Calculated properties

Pm-3m LaAlO3(110) on Pm-3m SrTiO3(110) | r2SCAN+rVV10 | work of separation (WoS) 3.41 J m-2 | minimum interfacial distance 1.91 Å | interfacial dipole energy -0.05 eV